First-principles data

AgCdGaTe3 in I-42d was studied in r2SCAN+rVV10, where its bulk modulus equals 47 GPa. Within r2SCAN+D4, C12TeF10(001) in P2_1, #4 is found to have a surface energy of 0.09 J/m2.